Relaxed structures from a DFT study of a neutral C atom on Si's site in clean Si(001)-2×1, strained by −1.5% in its plane

They can include metastable forms, forms that only their symmetry keeps from distorting, and reference structures, such as a clean host or a free molecule. Many lattices were held, and may come from another functional. Learned potentials proposed many of the starting structures, and made any amorphous part.

A slab (1 C, 32 H and 223 Si atoms), relaxed in r2SCAN+rVV10 with the first 64 atoms held:
256
Lattice="15.1441 0 0 0 15.1441 0 0 0 32.5" pbc="T T F"
H 1.122 1.893 6
H 2.664 1.893 6
H 4.908 1.893 6
H 6.45 1.893 6
H 8.694 1.893 6
H 10.236 1.893 6
H 12.48 1.893 6
H 14.022 1.893 6
H 1.122 5.679 6
H 2.664 5.679 6
H 4.908 5.679 6
H 6.45 5.679 6
H 8.694 5.679 6
H 10.236 5.679 6
H 12.48 5.679 6
H 14.022 5.679 6
H 1.122 9.465 6
H 2.664 9.465 6
H 4.908 9.465 6
H 6.45 9.465 6
H 8.694 9.465 6
H 10.236 9.465 6
H 12.48 9.465 6
H 14.022 9.465 6
H 1.122 13.251 6
H 2.664 13.251 6
H 4.908 13.251 6
H 6.45 13.251 6
H 8.694 13.251 6
H 10.236 13.251 6
H 12.48 13.251 6
H 14.022 13.251 6
Si 0 1.893 6.98
Si 3.786 1.893 6.98
Si 7.572 1.893 6.98
Si 11.358 1.893 6.98
Si 0 5.679 6.98
Si 3.786 5.679 6.98
Si 7.572 5.679 6.98
Si 11.358 5.679 6.98
Si 0 9.465 6.98
Si 3.786 9.465 6.98
Si 7.572 9.465 6.98
Si 11.358 9.465 6.98
Si 0 13.251 6.98
Si 3.786 13.251 6.98
Si 7.572 13.251 6.98
Si 11.358 13.251 6.98
Si 0 0 8.354
Si 3.786 0 8.354
Si 7.572 0 8.354
Si 11.358 0 8.354
Si 0 3.786 8.354
Si 3.786 3.786 8.354
Si 7.572 3.786 8.354
Si 11.358 3.786 8.354
Si 0 7.572 8.354
Si 3.786 7.572 8.354
Si 7.572 7.572 8.354
Si 11.358 7.572 8.354
Si 0 11.358 8.354
Si 3.786 11.358 8.354
Si 7.572 11.358 8.354
Si 11.358 11.358 8.354
Si 1.892 0 9.72
Si 5.679 0 9.727
Si 9.465 0 9.72
Si 13.252 0 9.727
Si 1.893 3.786 9.72
Si 5.679 3.786 9.727
Si 9.466 3.786 9.72
Si 13.252 3.786 9.727
Si 1.892 7.573 9.72
Si 5.679 7.572 9.727
Si 9.465 7.572 9.72
Si 13.251 7.572 9.727
Si 1.892 11.359 9.72
Si 5.679 11.358 9.727
Si 9.466 11.359 9.72
Si 13.252 11.359 9.727
Si 1.892 1.893 11.088
Si 5.679 1.893 11.102
Si 9.466 1.893 11.087
Si 13.252 1.893 11.101
Si 1.892 5.679 11.088
Si 5.679 5.679 11.101
Si 9.466 5.679 11.088
Si 13.253 5.679 11.101
Si 1.891 9.466 11.088
Si 5.679 9.466 11.102
Si 9.466 9.465 11.087
Si 13.252 9.465 11.1
Si 1.89 13.251 11.089
Si 5.679 13.251 11.102
Si 9.468 13.251 11.089
Si 13.255 13.251 11.103
Si 0.007 1.893 12.468
Si 3.777 1.893 12.466
Si 7.581 1.892 12.465
Si 11.352 1.894 12.466
Si 0.008 5.679 12.469
Si 3.777 5.68 12.466
Si 7.581 5.679 12.466
Si 11.353 5.68 12.466
Si 0.006 9.466 12.468
Si 3.776 9.467 12.466
Si 7.581 9.466 12.465
Si 11.352 9.466 12.466
Si 0.008 13.249 12.476
Si 3.776 13.252 12.464
Si 7.582 13.25 12.467
Si 11.356 13.252 12.467
Si 0.016 0.004 13.845
Si 3.774 0 13.837
Si 7.591 0 13.838
Si 11.356 0.002 13.838
Si 0.009 3.786 13.842
Si 3.769 3.786 13.837
Si 7.584 3.785 13.837
Si 11.346 3.787 13.838
Si 0.016 7.573 13.841
Si 3.776 7.574 13.837
Si 7.591 7.573 13.836
Si 11.353 7.574 13.838
Si 3.764 11.361 13.837
Si 7.583 11.358 13.84
Si 11.347 11.359 13.838
Si 0.007 11.353 13.85
Si 1.897 0 15.242
Si 5.682 0 15.178
Si 9.476 0 15.232
Si 13.256 0.008 15.195
Si 1.89 3.783 15.238
Si 5.676 3.786 15.18
Si 9.465 3.787 15.234
Si 13.247 3.789 15.191
Si 1.897 7.572 15.238
Si 5.684 7.575 15.179
Si 9.474 7.575 15.234
Si 13.257 7.575 15.189
Si 1.889 11.35 15.246
Si 5.67 11.361 15.177
Si 9.468 11.361 15.234
Si 13.243 11.357 15.199
Si 5.679 1.891 16.539
Si 5.682 5.681 16.537
Si 5.674 9.47 16.537
Si 5.674 13.253 16.54
Si 1.9 1.893 16.628
Si 9.475 1.892 16.614
Si 13.253 1.903 16.562
Si 1.893 5.677 16.619
Si 9.471 5.682 16.615
Si 13.253 5.684 16.553
Si 1.903 9.455 16.635
Si 9.475 9.469 16.616
Si 13.251 9.46 16.564
Si 1.878 13.248 16.622
Si 9.472 13.254 16.618
Si 13.245 13.257 16.555
Si 7.54 1.887 17.935
Si 3.828 5.672 17.948
Si 7.538 5.685 17.942
Si 7.535 9.485 17.93
Si 3.814 13.24 17.941
Si 7.535 13.257 17.941
Si 3.835 1.892 17.963
Si 11.393 1.906 17.971
Si 15.115 1.895 17.966
Si 11.396 5.689 17.961
Si 15.11 5.68 17.96
Si 3.838 9.439 17.973
Si 11.392 9.46 17.975
Si 15.114 9.462 17.968
Si 11.393 13.263 17.971
Si 15.094 13.254 17.97
Si 7.485 0.001 19.314
Si 11.379 0.017 19.35
Si 15.043 0.005 19.345
Si 3.892 3.793 19.332
Si 7.553 3.78 19.295
Si 11.444 3.807 19.343
Si 15.135 3.791 19.337
Si 7.489 7.597 19.29
Si 15.08 7.567 19.34
Si 3.861 11.351 19.316
Si 7.542 11.37 19.313
Si 11.445 11.363 19.336
Si 15.102 11.357 19.341
Si 3.803 15.128 19.314
Si 3.851 7.536 19.352
Si 11.38 7.566 19.359
Si 9.414 0.048 20.596
Si 1.952 3.788 20.594
Si 9.482 3.862 20.582
Si 1.889 7.549 20.596
Si 9.396 7.627 20.589
Si 1.92 11.352 20.581
Si 9.493 11.408 20.576
Si 1.855 15.134 20.582
Si 13.204 0.016 20.845
Si 5.75 3.79 20.8
Si 13.299 3.782 20.808
Si 5.706 7.521 20.827
Si 13.233 7.578 20.816
Si 5.707 11.354 20.782
Si 13.275 11.355 20.835
Si 5.635 15.111 20.781
Si 1.884 1.884 21.925
Si 9.427 1.964 21.93
Si 1.898 9.456 21.923
Si 9.451 9.53 21.939
Si 1.886 13.242 21.937
Si 9.456 13.295 21.934
Si 2.013 5.669 21.968
Si 9.308 5.755 21.966
Si 5.645 1.866 22.159
Si 13.287 5.676 22.201
Si 5.669 9.455 22.172
Si 5.674 13.23 22.21
Si 13.238 13.254 22.246
Si 13.227 1.921 22.263
Si 6.008 5.636 22.27
Si 13.248 9.454 22.255
C 7.759 5.59 23.161
Si 11.239 5.597 23.404
Si 0.107 1.791 23.495
Si 7.592 1.815 23.452
Si 3.685 1.981 23.46
Si 11.194 2.062 23.496
Si 3.898 5.554 23.504
Si 0.161 5.784 23.487
Si 7.619 9.198 23.45
Si 0.123 9.341 23.489
Si 3.696 9.561 23.454
Si 11.235 9.591 23.509
Si 3.686 13.117 23.479
Si 11.232 13.152 23.499
Si 7.67 13.277 23.466
Si 0.099 13.359 23.498
Si 8.392 3.962 23.927
Si 10.342 0.028 24.216
Si 1.043 3.785 24.229
Si 2.892 7.527 24.208
Si 10.324 7.547 24.152
Si 8.526 11.197 24.236
Si 1.006 11.353 24.225
Si 2.808 15.124 24.222
Si 8.026 7.088 24.522
Si 8.128 0 24.927
Si 10.54 3.899 24.896
Si 0.597 0.001 24.98
Si 3.269 3.769 24.957
Si 0.672 7.559 24.974
Si 3.222 11.332 24.972
Si 10.74 11.36 24.997

A slab (1 C, 32 H and 223 Si atoms), relaxed in r2SCAN+rVV10 with the first 64 atoms held:
256
Lattice="15.1441 0 0 0 15.1441 0 0 0 32.5" pbc="T T F"
H 1.122 1.893 6
H 2.664 1.893 6
H 4.908 1.893 6
H 6.45 1.893 6
H 8.694 1.893 6
H 10.236 1.893 6
H 12.48 1.893 6
H 14.022 1.893 6
H 1.122 5.679 6
H 2.664 5.679 6
H 4.908 5.679 6
H 6.45 5.679 6
H 8.694 5.679 6
H 10.236 5.679 6
H 12.48 5.679 6
H 14.022 5.679 6
H 1.122 9.465 6
H 2.664 9.465 6
H 4.908 9.465 6
H 6.45 9.465 6
H 8.694 9.465 6
H 10.236 9.465 6
H 12.48 9.465 6
H 14.022 9.465 6
H 1.122 13.251 6
H 2.664 13.251 6
H 4.908 13.251 6
H 6.45 13.251 6
H 8.694 13.251 6
H 10.236 13.251 6
H 12.48 13.251 6
H 14.022 13.251 6
Si 0 1.893 6.98
Si 3.786 1.893 6.98
Si 7.572 1.893 6.98
Si 11.358 1.893 6.98
Si 0 5.679 6.98
Si 3.786 5.679 6.98
Si 7.572 5.679 6.98
Si 11.358 5.679 6.98
Si 0 9.465 6.98
Si 3.786 9.465 6.98
Si 7.572 9.465 6.98
Si 11.358 9.465 6.98
Si 0 13.251 6.98
Si 3.786 13.251 6.98
Si 7.572 13.251 6.98
Si 11.358 13.251 6.98
Si 0 0 8.354
Si 3.786 0 8.354
Si 7.572 0 8.354
Si 11.358 0 8.354
Si 0 3.786 8.354
Si 3.786 3.786 8.354
Si 7.572 3.786 8.354
Si 11.358 3.786 8.354
Si 0 7.572 8.354
Si 3.786 7.572 8.354
Si 7.572 7.572 8.354
Si 11.358 7.572 8.354
Si 0 11.358 8.354
Si 3.786 11.358 8.354
Si 7.572 11.358 8.354
Si 11.358 11.358 8.354
Si 1.892 0 9.719
Si 5.679 -0.001 9.727
Si 9.466 0 9.72
Si 13.252 0 9.727
Si 1.892 3.786 9.72
Si 5.679 3.786 9.727
Si 9.465 3.786 9.72
Si 13.251 3.786 9.727
Si 1.892 7.572 9.72
Si 5.679 7.572 9.727
Si 9.465 7.572 9.72
Si 13.252 7.571 9.727
Si 1.892 11.358 9.72
Si 5.679 11.358 9.727
Si 9.465 11.359 9.72
Si 13.252 11.359 9.727
Si 1.89 1.892 11.088
Si 5.678 1.892 11.101
Si 9.466 1.892 11.088
Si 13.252 1.893 11.101
Si 1.891 5.679 11.088
Si 5.678 5.679 11.102
Si 9.467 5.679 11.088
Si 13.253 5.679 11.102
Si 1.89 9.465 11.088
Si 5.677 9.466 11.101
Si 9.466 9.465 11.087
Si 13.252 9.465 11.1
Si 1.889 13.251 11.088
Si 5.678 13.251 11.102
Si 9.468 13.251 11.089
Si 13.255 13.251 11.103
Si 0.006 1.891 12.469
Si 3.775 1.892 12.465
Si 7.58 1.89 12.464
Si 11.353 1.893 12.466
Si 0.007 5.678 12.471
Si 3.776 5.678 12.466
Si 7.581 5.678 12.465
Si 11.353 5.679 12.467
Si 0.006 9.465 12.469
Si 3.774 9.466 12.465
Si 7.58 9.465 12.464
Si 11.352 9.465 12.465
Si 0.009 13.25 12.476
Si 3.773 13.252 12.463
Si 7.581 13.251 12.465
Si 11.355 13.251 12.467
Si 0.008 0.002 13.849
Si 3.763 -0.001 13.837
Si 7.582 -0.001 13.839
Si 11.347 0 13.838
Si 0.015 3.783 13.843
Si 3.773 3.784 13.837
Si 7.591 3.783 13.835
Si 11.353 3.786 13.838
Si 0.009 7.573 13.843
Si 3.766 7.573 13.836
Si 7.583 7.572 13.837
Si 11.346 7.573 13.837
Si 0.012 11.354 13.848
Si 3.765 11.36 13.835
Si 7.589 11.358 13.837
Si 11.354 11.358 13.838
Si 1.889 0.005 15.248
Si 5.669 -0.001 15.177
Si 13.245 0.001 15.197
Si 1.896 3.783 15.241
Si 5.683 3.782 15.175
Si 9.473 3.783 15.232
Si 13.256 3.783 15.191
Si 1.89 7.573 15.241
Si 5.673 7.574 15.177
Si 9.465 7.573 15.232
Si 13.247 7.574 15.19
Si 1.893 11.354 15.247
Si 5.674 11.361 15.169
Si 9.475 11.359 15.231
Si 13.252 11.355 15.198
Si 9.467 15.141 15.233
Si 5.675 1.89 16.538
Si 5.68 5.676 16.531
Si 13.259 5.68 16.548
Si 5.669 9.473 16.53
Si 5.666 13.249 16.534
Si 1.902 1.898 16.638
Si 9.477 1.888 16.614
Si 13.253 1.895 16.563
Si 1.894 5.678 16.621
Si 9.474 5.678 16.611
Si 1.898 9.46 16.636
Si 9.473 9.468 16.613
Si 13.251 9.46 16.565
Si 9.467 13.249 16.618
Si 1.87 13.251 16.625
Si 13.237 13.251 16.56
Si 7.538 1.877 17.929
Si 3.831 5.677 17.947
Si 7.538 5.678 17.931
Si 7.529 9.487 17.92
Si 3.807 13.247 17.939
Si 7.525 13.246 17.933
Si 3.84 1.907 17.975
Si 11.394 1.891 17.973
Si 15.112 1.896 17.972
Si 11.403 5.677 17.952
Si 15.112 5.679 17.962
Si 3.837 9.456 17.968
Si 11.39 9.46 17.974
Si 15.111 9.461 17.974
Si 11.385 13.249 17.978
Si 15.086 13.254 17.976
Si 7.507 3.771 19.284
Si 11.413 3.795 19.335
Si 15.086 3.792 19.341
Si 3.895 7.55 19.337
Si 7.533 7.594 19.27
Si 11.446 7.556 19.34
Si 15.129 7.564 19.346
Si 3.803 11.364 19.321
Si 7.481 11.364 19.313
Si 15.042 11.356 19.347
Si 3.844 15.134 19.313
Si 7.526 15.13 19.304
Si 11.418 0 19.356
Si 15.077 0.007 19.353
Si 3.856 3.812 19.352
Si 11.375 11.352 19.355
Si 9.46 7.586 20.544
Si 1.902 0.003 20.582
Si 1.895 3.805 20.599
Si 9.434 3.775 20.558
Si 1.954 7.566 20.595
Si 1.853 11.364 20.587
Si 9.406 11.357 20.6
Si 9.455 15.122 20.595
Si 5.722 3.821 20.816
Si 13.245 3.783 20.819
Si 5.759 7.549 20.805
Si 13.293 7.567 20.822
Si 13.204 11.347 20.846
Si 5.638 11.373 20.789
Si 5.691 15.117 20.773
Si 13.25 0.018 20.859
Si 1.883 1.897 21.927
Si 9.474 1.888 21.916
Si 9.449 5.688 21.886
Si 9.427 9.448 21.927
Si 1.888 9.468 21.93
Si 1.875 13.259 21.937
Si 2.027 5.686 21.969
Si 9.436 13.24 21.965
Si 5.636 1.877 22.143
Si 13.283 5.675 22.222
Si 5.654 9.468 22.167
Si 5.669 13.25 22.225
Si 13.204 1.923 22.279
Si 6.038 5.688 22.268
Si 13.234 9.442 22.258
Si 13.228 13.25 22.254
C 7.827 5.703 23.143
Si 7.597 1.982 23.404
Si 11.235 5.704 23.415
Si 3.684 1.774 23.454
Si 11.165 1.941 23.525
Si 0.101 2.017 23.49
Si 0.17 5.566 23.486
Si 3.917 5.791 23.501
Si 11.2 9.326 23.481
Si 3.692 9.362 23.467
Si 7.608 9.466 23.45
Si 0.109 9.556 23.499
Si 0.09 13.138 23.503
Si 7.645 13.125 23.52
Si 3.672 13.373 23.478
Si 11.227 13.358 23.519
Si 8.548 4.085 23.881
Si 8.483 7.336 23.912
Si 0.985 0.004 24.226
Si 2.906 3.818 24.205
Si 1.049 7.562 24.232
Si 10.338 11.337 24.231
Si 2.804 11.361 24.225
Si 8.566 0.014 24.263
Si 10.646 3.894 24.795
Si 10.765 0.061 24.931
Si 10.611 7.467 24.851
Si 3.206 0.01 24.976
Si 0.688 3.792 24.971
Si 3.28 7.573 24.96
Si 0.593 11.348 24.981
Si 8.122 11.264 24.953
